{"compound": "Pb2CdSnS4", "space_group": "R-3m, #166", "method": "PBEsol", "E_form [eV per atom]": -0.5}